We ran PET-OMat-S (machine-learned potential) on SrMgPdGe2 [I-4m2] and found that its B_0 is 61 GPa.